* AlLiSe2 [#164]: PET-MAD-S 1.6 (machine-learned potential) elastic tensor component C44 19.52 GPa, Poisson's ratio (Hill) 0.262, longitudinal wave velocity of the polycrystalline aggregate 4.772 km/s, transverse elastic wave velocity in the polycrystal 2.711 km/s, Debye temperature from elastic constants 337.9 K
* MgLa3Y2 [P4/mmm]: SevenNet-0 (machine-learned potential) elastic tensor component C44 5.30 GPa, Poisson's ratio (Hill) 0.429, longitudinal wave velocity of the polycrystalline aggregate 2.699 km/s, transverse elastic wave velocity in the polycrystal 0.950 km/s, Debye temperature from elastic constants 99.60 K
* RuRhCdSn [F-43m]: HISS elastic tensor component C44 107.5 GPa, Poisson's ratio (Hill) 0.289, longitudinal wave velocity of the polycrystalline aggregate 5.346 km/s, transverse elastic wave velocity in the polycrystal 2.912 km/s, Debye temperature from elastic constants 384.9 K
* ordered Hg0.2Cd0.8S0.2Te0.8 [#160]: Stillinger-Weber (force field) elastic tensor component C44 19.04 GPa, Poisson's ratio (Hill) 0.301, longitudinal wave velocity of the polycrystalline aggregate 3.452 km/s, transverse elastic wave velocity in the polycrystal 1.842 km/s, Debye temperature from elastic constants 193.1 K